Compound & Symmetry & System & Functional & Remark & Result \\
\hline
a-In–Ga–Zn–O with cation ratio In:Ga:Zn = 2:1:3 & - & O atom (bonded to 2 In and 1 Ga; 3.17 Å from the defect) at an O vacancy holding one H (charge -1; as H on metal; the missing O was bonded to 2 In, 1 Ga and 1 Zn; nearest metals In at 1.8 Å, In at 2.2 Å, Ga at 2.4 Å, Zn at 2.8 Å and Zn at 3.4 Å) & r2SCAN & such values missed their lab check; a learned potential made the glass; it may ionize in a larger cell; metals trap two of the electrons, and in HSE06 such forms are almost never as stable as charge +1; includes a lasting rearrangement of the glass & ¹⁷O NMR quadrupolar coupling parameter C_Q 5.11 MHz; EFG asymmetry parameter η 0.08 \\
anatase TiO$_{2}$(001) covered with terminal (on-top) OH at 4.7 per nm² & - & band of the torsion of OH bonded to Ti (the lower in wavenumber of 2 such; 2 modes per cell), cell covering 1.3 square nanometres & r²SCAN+rVV10 & such values missed their lab check in r2SCAN+rVV10; the real surface's full reconstruction is left out & harmonic band position averaged over modes with intensities as weights 536 cm⁻¹; harmonic wavenumber after deuteration (H → D) 391 cm⁻¹ \\
Ir(111) with a quarter monolayer of O adsorbed at fcc hollows in a (2×2) pattern & - & C atom (bonded to 3 H and C; one of 2 alike) of intact adsorbed SiH3(NEt2), areal coverage of 0.98 per square nanometer & r²SCAN+rVV10 & at best metastable, as a reacted form is lower & carbon–hydrogen bond length 1.09 Å; C–C bond length 1.52 Å; height above the topmost non-hydrogen atom of the adsorbate-free surface 2.4 Å \\
first transition state in the aqueous cleavage of the Si-O bond of Si(CH2Cl)(CH3)2-OSiH3 (a cluster model of a silylated oxide or low-k film) by HF2⁻ & - & 3 further explicit waters, etchant at 1 mol/L, associative path; at this point: Si-F forms and 2 H transfers & ωB97M-V/SMD//B3LYP-D4 & - & Si-O Wiberg bond order (bond to the leaving group) 0.59; intrinsic atomic orbital (IAO) charge on the Si center 1.54 e; IAO atomic charge on the departing O atom -1.01 e; WBI(Si–F, forming) 0.17 \\
bare ZrN(100) surface & - & ordered monolayer of the phosphonic acid C6H7O3P (R-PO(OH)2 → RPO3H* + ½ H2, R = phenyl), 3.18 molecules/nm², 1 per cell & r²SCAN+rVV10 on rev-vdW-DF2 geometries & not checked against measurements & grafting energy per molecule from the vapour onto the ungrafted surface (favourable when negative) -4.46 eV; bare-substrate work function 2.28 eV \\
otherwise clean Ge(001)-2×1, strained by +1.5% in its plane & - & reaction SiH3* → SiH2* + H* (decomposition of an adsorbed fragment; the group's H moves to a surface Ge atom that is three or more bonds from its site, and its Si atom bonds to a surface Ge atom that is two bonds from its site) at the two atoms of one dimer (Ge-SiH3 and Ge-H), 2.64 nm² cell & HSE06-D3(BJ)//r²SCAN+rVV10 & not checked against measurements & reaction energy for forming the product at the most favourable site found -0.12 eV \\
Cu & Fm$\bar{3}$m & antimony impurity atom on the (111) facet, referenced to antimony replacing a surface-layer copper atom in the middle of the terrace, one solute per 7.6 Å of step, on unreconstructed vicinal (332) with terraces of width 11.7 Å and close-packed B steps exposing triangular microfacets & r²SCAN+rVV10 on rescaled PBEsol geometries & not checked against measurements; sensitive to the k-mesh & E$_{site}$ (solute replacing Cu at the step edge) -0.46 eV; site energy for substitution of a top-layer Cu atom at the foot of the step 1.15 eV; site energy as a step-attached adatom (extra Cu atom referenced to the bulk) -0.17 eV; terrace adatom site energy E$_{site}$ (bulk reference for the extra host Cu atom) 0.53 eV \\
MgZnO$_{2}$:Sn (space group Pmc2₁) with Sn substituting 12.5% of Zn, [Sn_Zn] = 2.6×10²¹ cm⁻³ & - & long-range-ordered alloy, regularly spaced neutral dopants, constrained to the pristine r2SCAN cell, no SO coupling & LAK on r²SCAN geometries & not checked against measurements; the host is distorted throughout the cell & calculated ⟨E$_{IB}$⟩ − E$_{V}$ of the lowest gap impurity band 0.09 eV; calculated bottom of the lowest impurity band in the gap, above the valence band edge -0.02 eV; calculated upper band edge of the lowest dopant band within the bandgap, referenced to the VBM 0.15 eV; occupancy of the lowest in-gap impurity band 100 %; Sn character of the lowest in-gap impurity band 6 %; weight on atoms neighboring Sn of the lowest impurity band in the band gap 20 % \\
pristine W(110) & - & C atom (bonded to 2 H and 2 C; C-C 1.52 Å) of intact adsorbed BuNH2, areal coverage of 0.88 per square nanometer & r²SCAN+rVV10 & - & carbon–hydrogen bond length 1.10 Å; height above the topmost non-hydrogen atom of the adsorbate-free surface 3.8 Å \\
bare β-Ga2O3(010) & - & ordered monolayer of the amine C6H7N (R-NH2 → RNH2*, R = phenyl), 4.37 molecules per nm², 3 per cell & rev-vdW-DF2 & this kind of calculation missed its lab check & film thickness from the topmost atom of the uncoated substrate to the topmost atom of the monolayer, ignoring hydrogen 5.3 Å \\
CH$_{3}$CH* → CH$_{2}$CH* + H* on Al/Ru-terminated RuAl(110) & - & - & rev-vdW-DF2 & - & C-H bond length in the transition state (breaking bond) 1.56 Å; ν‡ (magnitude of the imaginary frequency, fixed slab) 767 cm⁻¹; transition-state net Bader charge of the adsorbate -0.66 e; ΔZPE‡ (forward) -0.09 eV \\
pristine Co(0001) & - & C atom (bonded to 2 H, N and C) of intact adsorbed BuNH2, areal coverage of 1.19 per square nanometer & RPBE ΔSCF on r²SCAN+rVV10 geometries & not checked against measurements; the hole is probably overscreened in this small cell & core-level C 1s binding-energy shift (relative to C bonded to 2 H, N and C in gaseous BuNH2, after adding the adsorbate-free surface's work function) -0.45 eV \\